* Tl₂PuSnS₄ in P2/m: r2SCAN+rVV10 worst-axis resistivity scaling figure of merit ρ0 × λ 516 ×10⁻¹⁶ Ω m²